First-principles data

| formula | space group | case | functional | remark | result |
|---|---|---|---|---|---|
| Bi2(SO4)(TeO3)2 | C2/c | (310) surface, ending in Bi over BiO, from the bulk band edges | HSE06 | - | ionization energy 6.98 eV |
| CuAuGa₂O₄ | P6̄m2 | (112̄0) surface, terminated by CuAuGa₂O₄ over CuAuGa₂O₄, from the bulk band edges | r2SCAN | - | electron affinity χ 4.08 eV |
| As₂SeS₂ | P2₁/c | substitutional germanium impurity at the arsenic site, on the 4e position, fractional coordinates 0.29, 0.67, 0.98 | r2SCAN+rVV10 with HSE06 band edges | - | trap level Et − Ev (+/0) 0.34 eV; trap depth Ec − Et (+/0) 1.45 eV; trap level Et − Ev (0/-) 0.73 eV; trap depth Ec − Et (0/-) 1.07 eV |
| BaRuO₄ | P2₁/c | (001) surface, terminated by a half layer of O over Ba, from the bulk band edges | HSE06 | - | electron affinity χ 4.04 eV |
| Ba₃CrN₃ | P6₃/m | Ba–Cr antisite pair, charge: 0 | r2SCAN | ends as another defect, in which an exchanged atom lies far from the site that it was given | site-exchange energy for two neighboring atoms 5.59 eV |
| CaCoSi | P4/nmm | - | r2SCAN+rVV10 | - | exfoliation energy 65.9 meV Å⁻²; exfoliation energy 164 meV per atom; single-layer electronic density of states at the Fermi energy 0.77 per eV per atom; monolayer work function 2.91 eV; layer thickness between outermost atomic planes 4.82 angstrom |
| Sr₆Nb₂O₁₁ | P1 | - | r2SCAN | - | formation enthalpy -3.15 eV per atom |
| CuNb₂S₄ | P3m1 | (0001) surface, terminated by S over Nb and S | r2SCAN+rVV10 | - | surface energy γ̄ (mean of top and bottom surfaces) 0.20 J m⁻²; E_cleav 24.6 meV Å⁻²; mean tensile surface stress τ (in-plane average) -0.1 N/m |
| calcium azide (Ca(N₃)₂) | Fddd | substitutional phosphorus impurity at the nitrogen site, at (x, y, z) = (0.12, 0.12, 0.5), Wyckoff 16g | r2SCAN with HSE06 band edges | - | number of unpaired electrons per defect of charge +1 1; number of unpaired electrons per defect of charge 0 0.00; number of unpaired electrons per defect of charge -1 1; number of unpaired electrons per defect of charge -2 0.00 |
| MgH₄C₄O₆ | C2/c | (111̄) surface, terminated by MgH over 2 O | r2SCAN | - | H surface-atom displacement along the outward normal, referenced to the slab center -0.04 angstrom; Mg surface-atom displacement along the outward normal, referenced to the slab center -0.44 angstrom |
| Cd4Se3S | Pmn21 | - | r2SCAN+rVV10 with HSE06 band edges | - | p-type doping limit above the VBM -0.14 eV; n-type pinning energy below the conduction band minimum -0.86 eV |
| wurtzite zinc oxide | - | pair made of a substitutional tin impurity at the zinc site and a substitutional tin impurity at the zinc site | HSE06 | Sn_Zn–Sn_Zn(+4) may not be converged | binding energy (Fermi level at the valence band maximum, > 0 is attractive) -1.47 eV; binding energy (Fermi level in the middle of the gap, > 0 is attractive) -1.47 eV |
| Ag₃(NO₃)₂(N₃) | Cmc2₁ | (100) surface, terminated by O over NO | r2SCAN | - | O surface-atom displacement along the outward normal, referenced to the slab center -0.32 angstrom |
| C₁₃H₁₄Cl₂N₂Pb | P2₁/m | (101̄) surface, terminated by Pb over 2 H, from the bulk band edges | r2SCAN+rVV10 | - | electron affinity χ 2.21 eV |
| wurtzite aluminum nitride | - | pair made of a substitutional scandium impurity at the aluminum site and a substitutional magnesium impurity at the aluminum site | r2SCAN | - | binding energy ((Mg_Al–Sc_Al)⁰ from Mg_Al⁰ + Sc_Al⁰, > 0 is attractive) 0.05 eV; binding energy ((Mg_Al–Sc_Al)⁻ from Mg_Al⁻ + Sc_Al⁰, > 0 is attractive) 0.01 eV |
| Na₂PdP₂O₇ | C2/c | substitutional nitrogen impurity at the oxygen site, 4e site at (0, 0.53, 0.25), most favorable growth conditions for the defect | r2SCAN with HSE06 band edges | further charges may be stable | formation energy ΔEf with the Fermi level at the center of the bandgap 3.91 eV |
| K₂NaMnO₄ | Fddd | (111) surface, terminated by O over K and MnO, from the bulk band edges | HSE06 | - | electron affinity χ 1.99 eV |
| ZnBeGe₂N₄ | I4̄ | zinc vacancy | HSE06 | - | trap level Et − Ev (4+/3+) 0.04 eV; trap depth Ec − Et (4+/3+) 3.79 eV; trap level Et − Ev (3+/2+) 0.10 eV; trap depth Ec − Et (3+/2+) 3.72 eV; trap level Et − Ev (2+/0) 0.52 eV; trap depth Ec − Et (2+/0) 3.31 eV |
| PtPb3Bi | P42/mnm | (100) surface, ending in Bi over Pb | r2SCAN+rVV10 | - | Bi surface-atom displacement along the outward normal, referenced to the slab center -0.01 angstrom |
| Sn₂GeF₈ | C2/m | (100) surface, terminated by Sn over 3 F, from the bulk band edges | HSE06 | - | ionization energy 7.14 eV |
| BaMnGe | P4/nmm | (001) surface, terminated by Ba over Ge | r2SCAN | - | mean in-plane tensile surface stress 0.8 N/m |
| B27 titanium monosilicide | - | neutral titanium vacancy, in the titanium-rich limit | r2SCAN | - | unrelaxed formation energy E_f 3.65 eV; total magnetic moment change ΔM 0.0 μ_B |
| scandium(III) sulfide (Sc₂S₃) | P3̄m1 | - | r2SCAN+rVV10 | - | exfoliation energy 15.6 meV Å⁻²; exfoliation energy 37 meV per atom; exfoliation energy from a more stable stacking 17.0 meV Å⁻²; ionisation energy of the monolayer 7.39 eV |
| Na₃InCl₆ | P3̄1c | (101̄1) surface, terminated by Cl over Na | r2SCAN+rVV10 | - | specific surface energy 0.31 J m⁻² |